Computed values

MS-PBEl run on hexagonal ZrMn6AlIn3Sn2 [P-6m2, no. 187], magnetic moments reversed on every other (10-11) plane finished: electronic DOS in a window of about ±0.4 eV centered on the Fermi energy = 0.716 states/eV per atom, maximum local spin moment = 2.846 μ_B